step-and-terrace 4H-SiC(0001) surface, H-covered, with a step height of one bilayer, reaction SiH4(g) + H* → SiH3* + H2(g) (exchange with a surface group; the molecule's Si atom gives one of its own H atoms to the leaving group, and takes the surface's) at a surface C atom at a step's edge, 2.62 nm² cell | r2SCAN+rVV10 (remark: the saddle covers only a later part of the step) | ZPE contribution to the surface reaction barrier Ea, referenced to the adsorbed reactant -0.21 eV | ZPE(TS) − ZPE(separated reactants) -0.19 eV
a-In–Ga–Zn–O with cation ratio In:Ga:Zn = 1:1:2, O atom (bonded to 1 In, 1 Ga and 1 Zn; 3.25 Å from the defect) at an O vacancy (charge 0; the missing O was bonded to 1 In and 2 Ga; nearest metals Ga at 1.5 Å, Ga at 1.6 Å, In at 2.3 Å, Zn at 3.1 Å and Ga at 3.4 Å) | r²SCAN (remark: not checked against measurements; a learned potential made the glass; with the core hole its sign may differ) | initial-state O 1s core-level binding energy shift relative to the O average in the defect-free film -0.43 eV | initial-state O 1s core-level shift (CLS) from the same atom's binding energy in the pristine structure 0.09 eV
O-doped wurtzite Al₀.₆₇Sc₀.₃₃N with O on 12.5% of anion sites and charge-compensating vacancies on 4.17% of cation sites, stress-free, one quasi-random Al30Sc16N42O6 cell, single domain | r2SCAN+rVV10 (remark: not checked against measurements) | e33 2.47 C/m2 | e31 -0.63 C/m2 | e15 -0.22 C/m2 | substrate-clamped piezoelectric coefficient (e31,f) -2.17 C/m2
NiAl [Pm3̄m, #221], suspended (100)-oriented film, 1.29 nm in thickness,, 9 atomic layers, both faces Al-terminated, with 6.1 Cl atoms/nm² adsorbed in an ordered layer on the top face, 300 K, current along [010] | RPBE on rescaled r2SCAN geometries (remark: not checked against measurements) | ballistic conductance per width G/W at -0.2 eV relative to the Fermi level 14.4 G₀/nm | ballistic conductance per width G/W at -0.1 eV relative to the Fermi level 14.2 G₀/nm | ballistic conductance per width G/W at +0.1 eV relative to the Fermi level 15.0 G₀/nm | ballistic conductance per width G/W at +0.2 eV relative to the Fermi level 14.1 G₀/nm
Ir [Fm-3m], free-standing 1.09 nm thick (110) film, 8 atomic layers, with 9.5 O atoms/nm² adsorbed in an ordered layer on the top face, 300 K, current along [001] | r²SCAN (remark: not checked against measurements; for the clean film: a lower magnetic state may have been missed; for the clean film: magnetic here, unlike the bulk, perhaps spuriously; for the clean film: functionals differ widely on its moments) | fraction of the adsorbate-free film's ballistic conductance along the same lattice direction 0.850
bare Ru(0001), surface Ru atom (bonded to 9 Ru, and to P of the adsorbate; 0.1 Å above the adsorbate-free surface's top heavy atom) beside intact adsorbed PH3, coverage 0.99 per nm² | r2SCAN ΔSCF on r2SCAN+rVV10 geometries (remark: its lab check passed, but had no case like this; at best metastable, as a reacted form is lower) | ruthenium 3d5/2 electron binding energy below the Fermi level after calibration against a single experimental peak 279.72 eV | Ru 3d5/2 core-level shift with respect to the substrate line -0.28 eV | initial-state contribution to the Ru 3d5/2 core-level shift relative to the substrate peak -0.35 eV | screening component of the substrate-referenced ruthenium 3d5/2 binding-energy shift 0.07 eV
ZrNiAl-type YPdAl, r2SCAN structure | r2SCAN + Boltzmann transport with a constant mean free path (remark: this method missed its lab check; may not be converged; the bands' parts of the mean Hall coefficient nearly cancel, so unequal scattering could change even its sign; so anisotropic that a polycrystal's value can lie far from the mean) | ordinary low-field Hall coefficient RH for B ∥ a at 295 K (negative for electrons) 0.617 ×10⁻¹⁰ m³/C | low-field ordinary Hall coefficient RH at 295 K for B ∥ c 0.302 ×10⁻¹⁰ m³/C | direction-averaged ordinary low-field Hall coefficient RH at 295 K (negative for electrons) 0.512 ×10⁻¹⁰ m³/C
isolated slab with 5 metal-atom layers built from bulk ferroelectric Pca21 Hf₀.₅Zr₀.₅O₂ in the (111) orientation, polar axis c, Hf and Zr in alternate planes, with 2 × (O replaced by 2 F) on each face per 45 Å² cell | r2SCAN+rVV10 (remark: the same calculation in HSE06 missed its lab check; the k-mesh can miss a band edge) | ionisation energy from the bulk band edge (polarisation's positive face) 6.58 eV | E_vac − E_VBM(bulk) at the negative polar surface 9.74 eV
hydroxylated m-HfO₂(1̄11) surface (OH coverage: 2.3 nm⁻² terminal, 2.3 nm⁻² bridging), band of the Si-O stretch of O bonded to two Hf and Si (mixed with the skeletal bend at Si bonded to three C and O; one mode per cell) at the reacting site after the step O-H* + SiMe3(NMe2) → O-SiMe3* + HNMe2, 1.3 nm² cell | PBEsol (remark: not checked against measurements; the product may have lower forms) | IR band intensity per simulation cell (electric field along the surface normal) 200 km/mol
pair of neutral Nb and Ag atoms in vacuum, lowest electronic state found | scalar-relativistic r2SCAN | HOMO energy at 0.3 Å -5.08 eV | HOMO energy at 0.35 Å -3.16 eV | HOMO energy at 0.4 Å -4.19 eV | HOMO energy at 0.45 Å -3.42 eV | HOMO energy at 0.5 Å -4.21 eV | HOMO energy at 0.6 Å -4.03 eV
one H sitting in an O vacancy of amorphous In-Ga oxide having In:Ga = 1:5 | r²SCAN (remark: a learned potential made the glass; not checked against measurements; the RPA puts such levels lower in energy; some of its traps are shallow in r2SCAN, and may ionise in a larger cell) | spread (1σ) of the +1/-1 defect transition level over sites 0.25 eV | spread (1σ) of the +1/-1 defect transition level over sites, once any downhill hop has occurred in each charge state 0.28 eV
monoclinic ZrO2 [P21/c], Cr on Zr's site, net spin 2 μB at charge 0 and 3 μB at charge -1 | r²SCAN (remark: such values missed their lab check) | relaxation energy in charge state 0, from the equilibrium geometry of charge state -1 0.92 eV | Huang–Rhys S of the final charge state 0 after a vertical transition at the geometry of charge state -1 18 | ħΩ (charge 0, 0/-1 configuration coordinate) 44 meV | relaxation energy in charge state -1, from the equilibrium geometry of charge state 0 1.11 eV | Huang–Rhys S of the final charge state -1 after a vertical transition at the geometry of charge state 0 22 | ħΩ (charge -1, 0/-1 configuration coordinate) 44 meV
oxygen vacancy in amorphous In–Ga–Zn–O (In:Ga:Zn = 5:1:3), 168-atom sample no. 6 | DD-PBE0 (remark: a learned potential made the glass; not checked against measurements) | long-range diffusion barrier relative to the most stable site, q = +2 1.36 eV
pair of neutral Ba and Pt atoms in vacuum, lowest electronic state found, head-on collision, by centre-of-mass energy | scalar-relativistic CCSD(T) (remark: not checked against measurements; less sure, as one determinant describes the pair poorly) | distance of closest approach r0 at E = 1000 eV 0.776 Å
amorphous gallium zinc oxide with an atomic Ga:Zn ratio of 5:1, Ga atom (bonded to 4 O; 3.01 Å from the defect) at interstitial H (charge -1; as a hydroxyl; nearest metals Ga at 2.3 Å, Ga at 2.4 Å, Ga at 2.4 Å, Ga at 2.9 Å and Ga at 3.0 Å) | LAK on r2SCAN geometries (remark: such values missed their lab check; a learned potential made the glass; metals trap two of the electrons, and in HSE06 such forms are almost never as stable as charge +1) | gallium-71 quadrupolar coupling C_Q 35.3 MHz
a-In–Ga–Zn–O with cation ratio In:Ga:Zn = 10:1:1, O atom (bonded to 2 In and 1 Zn at 1.87 to 2.32 Å), defect-free, quenched sample 1 | r²SCAN (remark: such values missed their lab check; a learned potential made the glass) | ¹⁷O C_Q 5.26 MHz | asymmetry ηQ of the quadrupole coupling tensor 0.62
loss of one H atom from adsorbed CHCHCHCCHC to the Rh(111) surface, leaving CCHCHCCHC* and H* | RPBE//rev-vdW-DF2 (remark: not checked against measurements) | energy of reaction with all species adsorbed separately -0.24 eV
reaction Co(EtCp)2(g) + 2 SiH4(g) → CoSi2(s) + 2 cyclo[C(CHCH3)CHCHCHCH](g) + 5 H2(g) | ωB97M-V with measured sublimation enthalpies and rev-vdW-DF2's formation energy of the solid (remark: this method missed its lab check) | reaction enthalpy at 298 K -0.10 eV
gas-phase reaction Al(MeCp)I2 → Al(MeCp)I + I | r2SCAN-D4//PBE0-D3(BJ) (remark: not checked against measurements) | molar enthalpy of reaction at 298 K 299.4 kJ/mol
clean Si(001)-(2×1) surface, band of the symmetric Ge-Si stretch of SiH2 bonded to two Ge (one mode per cell) at the reacting site after the step SiH2(g) → SiH2* (at the two atoms of one dimer (bare Ge and bare Ge)), 2.4 nm² cell | PBEsol (remark: not checked against measurements; the product may have lower forms) | IR band intensity per simulation cell (electric field along the surface normal) 0.2 km/mol
beta-Si3N4 [P63/m], B on Si's site next to C on N's site, charge -1, spin 1/2, on the N site with 3 Si at a mean 1.73 Å, about Cs symmetry, nucleus: Si with 3 N at 1.74 to 1.76 Å and 1 C at 1.82 Å, 1.82 Å from the atom with the most spin, mean of 2 alike | HSE06 (remark: the isotropic part lacks core polarization) | ²⁹Si A-tensor principal component of least magnitude 38.8 MHz | ²⁹Si A-tensor principal component of second-largest magnitude 44.3 MHz | ²⁹Si HF tensor principal value Aii (largest in magnitude) 45.8 MHz
VSi2 [P6222], randomly placed Si vacancies, 3.2 per 100 lattice sites, or 5% of the Si sites | r2SCAN on PBEsol geometries | N(EF) 0.47 states/(eV atom)
Pd₂Be [I4/mmm, #139], r2SCAN structure | LAK | ballistic-limit conductance per cross-sectional area, current crossing the (001) plane 0.754 ×10¹⁵ S/m² | ballistic-limit conductance per cross-sectional area, current crossing the (100) plane 0.842 ×10¹⁵ S/m² | ballistic-limit conductance per cross-sectional area, current crossing the (110) plane 0.832 ×10¹⁵ S/m² | ballistic-limit conductance per cross-sectional area, current crossing the (101) plane 0.820 ×10¹⁵ S/m² | ballistic-limit conductance per cross-sectional area, current crossing the (111) plane 0.836 ×10¹⁵ S/m²
H_i in a-In-Zn-O (In:Zn = 1:3), 153-atom sample no. 4 | r2SCAN + transition-state theory (remark: a learned potential made the glass; not checked against measurements) | proton-to-deuteron diffusion coefficient ratio at 100 °C 2.0 | proton-to-deuteron diffusion coefficient ratio at 200 °C 1.6 | proton-to-deuteron diffusion coefficient ratio at 300 °C 1.5 | proton-to-deuteron diffusion coefficient ratio at 400 °C 1.4
w-Al₀.₆₇Sc₀.₃₃N:In with In at 4.17% of cation sites, stress-free, one quasi-random Al30Sc16In2N48 cell | HSE06 (remark: this method missed its lab check) | computed bandgap (counting any defect levels) 4.57 eV
V_O + 2 H near the m-HfO₂(001)/a-SiO₂ interface, 1.5 Å into the monoclinic HfO2 from interface 1 | HISS (remark: one site in one model; a metastable level in HSE06; the same calculation in HSE06 missed its lab check) | Et − EV (+2/+1, m-HfO₂) 5.29 eV | Et − EV (+1/0, m-HfO₂) 3.48 eV
beta-Ga₂O₃, tellurium substitutional on oxygen (Te_O), on the O site with 3 Ga neighbours at a mean 1.91 Å, net spin 0 μB at charge +4 and 1 μB at charge +3 | r²SCAN (remark: the same atoms are lower as another defect; a lower electronic state was found; one charge is never the lowest (negative U); one vibration describes it poorly; the host also self-traps holes; such barriers missed their lab check, and real ones can be far lower) | classical h⁺ capture barrier (CCD curve crossing, q_initial = +3) 0.17 eV
α-cristobalite SiO2(101) with 4.9 single silanols per nm², ordered monolayer of the silanetriol C6H7F9O3Si (O-H* + R-Si(OH)3 → O-Si(OH)2R* + H2O, R = 1H,1H,2H,2H-perfluorohexyl), 2.45 molecules per nm², 1 per cell | r2SCAN+rVV10 on rev-vdW-DF2 geometries (remark: not checked against measurements; the silanes aren't cross-linked) | grafting energy per molecule from the vapour onto the ungrafted surface (favourable when negative) -1.28 eV
gaseous InFBr2⁻, doublet, anion of: dibromofluoroindium | ωB97X-D3(BJ) | vibrational zero-point energy 0.073 eV
hexagonal La₂O₃, fluorine-vacancy pair (F_O–V_O), in the lowest form on its migration path | r²SCAN (remark: the pair may not be bound; a rival form or path lies close; not checked against measurements) | lowest principal elastic dipole moment at charge +3 and EF = Ev (positive sign: defect expands the lattice) 3.1 eV | median eigenvalue of Pij for q = +3 and EF = Ev (positive = lattice expansion) 3.1 eV | maximum eigenvalue of the elastic dipole tensor Pij for q = +3 and EF = E_VBM (positive = expansive) 7.5 eV
gas-phase dissociative electron attachment e⁻ + ZnEtF → ZnF⁻ + C2H5 | PBE0-D3(BJ)//ωB97X-D3(BJ) (remark: not checked against measurements) | thermochemical threshold Eth(0 K) 1.00 eV
a-In–Ga–Zn–O with cation ratio In:Ga:Zn = 2:2:1, In atom (bonded to 5 O at 2.06 to 2.26 Å), defect-free, quenched sample 3 | r²SCAN (remark: such values missed their lab check, which had only other elements; a learned potential made the glass) | ¹¹⁵In quadrupolar coupling constant C_Q 282 MHz | asymmetry ηQ of the quadrupole coupling tensor 0.61